[WC] AlAuSr₂ (space group R3m) (remark: without LO-TO splitting): highest Γ-point phonon frequency = 276 cm-1
[SevenNet-0 (machine-learned potential)] BiGaCo₂O₆ (space group R3) (remark: not the ground state): modulus of rigidity (Hill average) = 48.25 GPa, modulus of elasticity (Hill average) = 129.4 GPa, elastic stiffness constant C11 = 217.8 GPa, elastic stiffness constant C12 = 119.5 GPa, elastic stiffness constant C13 = 94.67 GPa, elastic stiffness constant C33 = 177.6 GPa